Calculated properties

| crystal | space group | functional | average volume per atom [Å³/atom] |
|---|---|---|---|
| Ta2TiWN2 | P21/m | DFT (PBEsol) | 12.3 |